Calculated properties

Crystal	Space group	Functional	Result
hexagonal Fr5Pt3N3	P-62m, no. 189	r2SCAN+rVV10	field gradient Vzz (N) -3.44 ×10²¹ V/m²; field gradient's asymmetry (N) 0.46; quadrupole coupling size (N) 1.70 MHz; highest NQR line (N) 1.47 MHz
LaIrIn	Pnma	r2SCAN	field gradient Vzz (La) 5.11 ×10²¹ V/m²; field gradient's asymmetry (La) 0.07; quadrupole coupling size (La) 25.4 MHz; highest NQR line (La) 5.45 MHz; field gradient Vzz (In) -8.60 ×10²¹ V/m²; field gradient's asymmetry (In) 0.32